According to LAK, Hf2Zr3Rh [R-3m] (on the lattice of Hf2Ti3Rh) has a density of states within about 0.2 eV of the Fermi level of 0.923 states/eV per atom.
According to LDA, MoVS3Se [P3m1, No. 156] has a density of states within about 0.2 eV of the Fermi level of 0.521 states/eV per atom and a largest spin moment on one atom of 0.000 μB.